Computed values

Crystal  System  Functional  Remark  Result
the gas-phase ligand exchange Rh(C2H4)2(acac) + BH3 → RhH(C2H4)2 + BH2OC(CH3)(CHC(CH3)(O))  acac: acetylacetonate  PW6B95-D3(BJ)//ωB97X-D3(BJ)  not checked against measurements  enthalpy of reaction at 298 K -51.1 kJ/mol
the gas-phase ligand exchange MoO2Cl2 + SiH3N(CH3)2 → MoO2(N(CH3)2)Cl + SiH3Cl  -  ωB97M-V//ωB97X-D3(BJ)  not checked against measurements  enthalpy of reaction at 298 K -31.0 kJ/mol; reaction Gibbs free energy (T = 100 °C, p = 1 bar) -26.8 kJ/mol; reaction Gibbs free energy (T = 200 °C, p = 1 bar) -25.4 kJ/mol; reaction Gibbs free energy (T = 300 °C, p = 1 bar) -23.9 kJ/mol; reaction Gibbs free energy (T = 400 °C, p = 1 bar) -22.3 kJ/mol
gas-phase reaction Si(CH3)3(N(CH3)2) → SiH(CH3)3 + CH3NCH2  -  CCSD(T)//PBE0-D3(BJ)  not checked against measurements  reaction enthalpy at 298 K 144.8 kJ/mol
gas-phase reaction Si(nPr)Cl3 + HF → SiFCl3 + C3H8  -  CCSD(T)//PBE0-D3(BJ)  -  reaction enthalpy at 298 K -118.9 kJ/mol
gas-phase reaction MoOI3 → MoOI2 + I  -  optB88-vdW//PBE0-D3(BJ)  not checked against measurements  reaction enthalpy at 298 K 238.2 kJ/mol
gas-phase ligand exchange between NbBr5 and AlI3 to form NbBr4I and AlBrI2  -  r2SCAN-D4//ωB97X-D3(BJ)  not checked against measurements  enthalpy of reaction at 298 K -1.0 kJ/mol
gas-phase oxidative addition of SiH2Cl2 to RhH(CO)3 to form RhH2(SiHCl2)(CO)3  -  PW6B95-D3(BJ)//ωB97X-D3(BJ)  the same calculation in ωB97M-V missed its lab check on transition metals' reaction enthalpies  enthalpy of reaction at 298 K -59.0 kJ/mol
gas-phase reaction Co(MeCp)2 + NH3 → Co(MeCp)(NH2) + MeCpH  -  PBE0-D3(BJ)  not checked against measurements; a ground state's spin is unsure  reaction enthalpy at 298 K 119.9 kJ/mol; reaction entropy at a temperature of 298 K and a pressure of 1 bar 70 J/(mol K)
gas-phase reaction MoCl3 → MoCl2 + Cl  -  optB88-vdW//PBE0-D3(BJ)  -  reaction enthalpy at 298 K 406.1 kJ/mol
gas-phase reaction SiCl3OCH(CH3)2 → CH3CHCH2 + SiCl3OH  -  r2SCAN-D4//PBE0-D3(BJ)  not checked against measurements  reaction enthalpy at 298 K 71.5 kJ/mol
gas-phase reaction Al(OEt)3 + NH3 → Al(NH2)(OEt)2 + EtOH  -  ωB97M(2)//PBE0-D3(BJ)  not checked against measurements  reaction enthalpy at 298 K 44.2 kJ/mol
gas-phase reaction TaMe5 + H2S → TaMe4(SH) + CH4  -  r2SCAN-D4//PBE0-D3(BJ)  not checked against measurements  reaction enthalpy at 298 K -129.9 kJ/mol
the gas-phase reaction Mo(NEtMe)6 + NH3 → Mo(NH2)(NEtMe)5 + HNEtMe  -  PBE0-D3(BJ)  not checked against measurements  reaction enthalpy at 298 K -1.3 kJ/mol; reaction entropy at a temperature of 298 K and a pressure of 1 bar 55 J/(mol K)
ligand exchange between HfF4 and SiH3N(CH3)2 to give Hf(N(CH3)2)F3 and SiH3F in the gas phase  -  PBE0-D3(BJ)//ωB97X-D3(BJ)  not checked against measurements  enthalpy of reaction at 298 K 24.9 kJ/mol
gas-phase reaction TiHBr3 → TiBr2 + HBr  -  PBE0-D3(BJ)  not checked against measurements  reaction enthalpy at 298 K 204.1 kJ/mol; reaction entropy at a temperature of 298 K and a pressure of 1 bar 153 J/(mol K)
gas-phase reaction Sc(MeCp)3 + HF → Sc(MeCp)2F + MeCpH  -  ωB97M(2)//PBE0-D3(BJ)  not checked against measurements  reaction enthalpy at 298 K -102.0 kJ/mol
gas-phase reaction Zr(CH3O)(MeCp)2(CH3) → Zr(HCHO)(MeCp)2 + CH4  -  RPBE//PBE0-D3(BJ)  not checked against measurements  reaction enthalpy at 298 K 44.6 kJ/mol
the gas-phase reaction MoI3 → MoI2 + I  -  RPBE//PBE0-D3(BJ)  not checked against measurements  reaction enthalpy at 298 K 242.8 kJ/mol
gas-phase reaction Ru(acac)2 + H2O → Ru(OH)(acac) + Hacac  acac: acetylacetonato  ωB97M-V//PBE0-D3(BJ)  not checked against measurements; a ground state's spin is unsure; a structure keeps a stray imaginary mode  reaction enthalpy at 298 K 157.6 kJ/mol; ΔGr at 298 K and 1 bar 135 kJ/mol; ΔGr at 500 K and 1 bar 118 kJ/mol; ΔGr at 700 K and 1 bar 102 kJ/mol
InF3 + SiCl3 → InF2 + SiCl3F (abstraction, gas phase)  -  ωB97M-V//ωB97X-D3(BJ)  -  enthalpy of reaction at 298 K -223.8 kJ/mol; reaction Gibbs free energy (T = 100 °C, p = 1 bar) -221.6 kJ/mol; reaction Gibbs free energy (T = 200 °C, p = 1 bar) -221.1 kJ/mol; reaction Gibbs free energy (T = 300 °C, p = 1 bar) -220.6 kJ/mol; reaction Gibbs free energy (T = 400 °C, p = 1 bar) -220.1 kJ/mol
gas-phase reaction cyclo[C(CH2CH3)(SiI3)CHCHCHCH] → EtCp + SiI3  -  RPBE//PBE0-D3(BJ)  not checked against measurements  reaction enthalpy at 298 K 167.2 kJ/mol
gas-phase reaction Mo(NtBu)2(NMe2)2 + HF → Mo(NtBu)2F(NMe2) + HNMe2  -  ωB97M(2)//PBE0-D3(BJ)  not checked against measurements  reaction enthalpy at 298 K -55.3 kJ/mol
reaction of WOF4 with HI to form WOF3I and HF in the gas phase  -  PBE0-D3(BJ)//ωB97X-D3(BJ)  the same calculation in ωB97M-V missed its lab check on transition metals' reaction enthalpies  enthalpy of reaction at 298 K 30.9 kJ/mol
gas-phase oxidative addition Ru(C2H5)Cp(CO) + H2 → RuH2(C2H5)Cp(CO)  -  PW6B95-D3(BJ)//ωB97X-D3(BJ)  the same calculation in ωB97M-V missed its lab check on transition metals' reaction enthalpies; a species has a lower, rearranged form  enthalpy of reaction at 298 K -13.1 kJ/mol
gas-phase oxidative addition of NH3 to Ru(CO)4 to form RuH(NH2)(CO)4  -  PBE0-D3(BJ)//ωB97X-D3(BJ)  the same calculation in ωB97M-V missed its lab check on transition metals' reaction enthalpies  enthalpy of reaction at 298 K -3.2 kJ/mol
gas-phase ligand exchange between TiBr4 and Al(CH3)2Cl to form TiBr3Cl and Al(CH3)2Br  -  ωB97M-V//ωB97X-D3(BJ)  not checked against measurements  enthalpy of reaction at 298 K 0.2 kJ/mol; reaction Gibbs free energy (T = 100 °C, p = 1 bar) -5.2 kJ/mol; reaction Gibbs free energy (T = 200 °C, p = 1 bar) -6.8 kJ/mol; reaction Gibbs free energy (T = 300 °C, p = 1 bar) -8.5 kJ/mol; reaction Gibbs free energy (T = 400 °C, p = 1 bar) -10.3 kJ/mol
gas-phase oxidative addition of HI to RhH(CO)3 to form RhH2I(CO)3  -  CCSD(T)//ωB97X-D3(BJ)  the same calculation in ωB97M-V missed its lab check on transition metals' reaction enthalpies; the path may end in a higher isomer of the product  enthalpy of reaction at 298 K -85.2 kJ/mol
gas-phase abstraction reaction of H atoms with WOCl4 to give WOCl3 and HCl  -  PBE0-D3(BJ)//ωB97X-D3(BJ)  the same calculation in ωB97M-V missed its lab check on transition metals' reaction enthalpies; strong spin-orbit coupling is left out  enthalpy of reaction at 298 K -136.6 kJ/mol
the gas-phase reaction GaH2Ph → GaH + C6H6  -  ωB97M-V//PBE0-D3(BJ)  not checked against measurements  reaction enthalpy at 298 K 54.7 kJ/mol; ΔGr at 298 K and 1 bar 19 kJ/mol; ΔGr at 500 K and 1 bar -6 kJ/mol; ΔGr at 700 K and 1 bar -29 kJ/mol
gas-phase reaction Rh(acac)(cod) + H2 → RhH(cod) + Hacac  acac: acetylacetonato, cod: 1,5-cyclooctadiene  CCSD(T)//PBE0-D3(BJ)  not checked against measurements  reaction enthalpy at 298 K 188.0 kJ/mol
gas-phase reaction MoCl5 + SiH4 → MoHCl4 + SiH3Cl  -  ωB97M-V//PBE0-D3(BJ)  not checked against measurements  reaction enthalpy at 298 K -34.2 kJ/mol; ΔGr at 298 K and 1 bar -44 kJ/mol; ΔGr at 500 K and 1 bar -51 kJ/mol; ΔGr at 700 K and 1 bar -56 kJ/mol
gas-phase reaction Ti(nBu)Cl3 → TiHCl3 + C4H8  C4H8: 1-butene  PBE0-D3(BJ)  not checked against measurements  reaction enthalpy at 298 K 153.9 kJ/mol; reaction entropy at a temperature of 298 K and a pressure of 1 bar 163 J/(mol K)